Si: the Si(001) surface with 2 F added, structure 78b6b4; PBEsol; E − E_start: 0.96 eV
ZrO2: monoclinic ZrO2 with 2 N and 3 H added, in charge state +1, structure 16141f; DFT-r2SCAN; E − E_start: -1.94 eV
HfO2: polar orthorhombic HfO2 with 1 Al, 1 La and 1 O added, and 2 Hf removed, in charge state −2, structure 67f0de; PBEsol; E − E_start: -0.24 eV
InSe: monolayer InSe with 1 F and 2 O added, structure cb125a; PBEsol; E − E_start: -4.30 eV
BN: monolayer hexagonal BN with 2 B removed, structure 0c0a55; PBEsol; E − E_start: -1.85 eV
SiO2: α-quartz with 2 O added, structure bef357; PBEsol; E − E_start: -1.03 eV
Cu: the Cu(100) surface with 1 Cu, 1 O and 1 H added, structure 43f370; DFT-r2SCAN; E − E_start: -0.31 eV
Ge: germanium with 1 B, 1 C and 1 H added, and 2 Ge removed, structure b6e12f; DFT-r2SCAN; E − E_start: -0.62 eV